Calculated properties

1. Ba4Co2O3(PO4)2 (space group No. 166): r2SCAN+U net magnetic moment μ 0.0 μ_B/atom
2. TiBe4Al intermetallic (space group No. 216): r2SCAN meta-GGA net magnetic moment μ 0.2 μ_B/atom
3. strontium chromium fluoride (SrCrF6) (space group No. 148): r2SCAN meta-GGA net magnetic moment μ 0.2 μ_B/atom
4. Li7B2N4(N3) (space group No. 8): r2SCAN meta-GGA net magnetic moment μ 0.0 μ_B/atom
5. mercury titanium tantalum fluoride (HgTi4TaF4) (space group No. 160): r2SCAN+rVV10 net magnetic moment μ 0.0 μ_B/atom
6. Au2Sc5F21 (space group P-1): r2SCAN+rVV10 net magnetic moment μ 0.0 μ_B/atom
7. cesium manganese telluride (CsMnTe2) (space group No. 122): DFT (PBE) net magnetic moment μ 0.0 μ_B/atom
8. copper nickel oxide (CuNi4O5) (space group No. 12): r2SCAN+rVV10 net magnetic moment μ 0.0 μ_B/atom
9. Ti5Be4Zn (space group P4/mmm): r2SCAN meta-GGA net magnetic moment μ 0.0 μ_B/atom
10. Y2Re3Ru intermetallic (space group No. 166): r2SCAN meta-GGA net magnetic moment μ 0.0 μ_B/atom
11. manganese titanium selenide (MnTiSe4) (space group No. 10): r2SCAN+rVV10 (remark: the magnetic order is undecided) net magnetic moment μ 0.5 μ_B/atom
12. TlSb4F13 (space group No. 82): DFT (PBE) net magnetic moment μ 0.0 μ_B/atom
13. Na2ZnSiS4 (space group No. 82): HSE06 hybrid DFT net magnetic moment μ 0.0 μ_B/atom
14. chromium difluoride dioxide (CrO2F2) (space group No. 43): r2SCAN+rVV10 net magnetic moment μ 0.0 μ_B/atom
15. barium cobalt niobium oxide (Ba4CoNbO8) (space group No. 65): r2SCAN+U net magnetic moment μ 0.0 μ_B/atom
16. lithium tin selenide (Li2SnSe3) (space group No. 9): DFT (PBE) net magnetic moment μ 0.0 μ_B/atom
17. TlCrCl3 (space group C2/c): r2SCAN+U+rVV10 net magnetic moment μ 0.8 μ_B/atom
18. monoclinic SiAs (space group C2/m): r2SCAN+rVV10 net magnetic moment μ 0.0 μ_B/atom
19. potassium sodium lithium phosphide (KNaLiP) (space group No. 216): r2SCAN meta-GGA net magnetic moment μ 0.0 μ_B/atom
20. FePCl8 (space group No. 57): r2SCAN+U+rVV10 net magnetic moment μ 0.0 μ_B/atom
21. MnFe3Ir3Pd intermetallic (space group No. 12): r2SCAN meta-GGA net magnetic moment μ 0.0 μ_B/atom
22. thallium copper nickel chloride (Tl2CuNiCl6) (space group No. 65): r2SCAN meta-GGA net magnetic moment μ 0.0 μ_B/atom
23. FeSc(BO3)2 (space group No. 148): DFT (PBE) net magnetic moment μ 0.0 μ_B/atom
24. tungsten monocarbide (WC) (space group No. 221): r2SCAN meta-GGA net magnetic moment μ 0.0 μ_B/atom
25. potassium zinc antimonide (KZn4Sb3) (space group No. 123): r2SCAN meta-GGA net magnetic moment μ 0.0 μ_B/atom
26. rubidium tetraselenotungstate (Rb2WSe4) (space group No. 62): r2SCAN+rVV10 net magnetic moment μ 0.0 μ_B/atom
27. TlF-I (space group P4/nmm): optB86b-vdW net magnetic moment μ 0.0 μ_B/atom
28. KSb5O12 (space group No. 160): r2SCAN meta-GGA net magnetic moment μ 0.0 μ_B/atom
29. cesium rubidium silver antimonide (Cs2RbAg3Sb2) (space group No. 166): r2SCAN meta-GGA net magnetic moment μ 0.0 μ_B/atom
30. zinc monoarsenide (ZnAs) (space group No. 61): r2SCAN meta-GGA net magnetic moment μ 0.0 μ_B/atom
31. beta-lutetium orthoborate: PBE0 net magnetic moment μ 0.0 μ_B/atom
32. lithium magnesium orthosilicate (Li2MgSiO4) (space group No. 31): r2SCAN meta-GGA net magnetic moment μ 0.0 μ_B/atom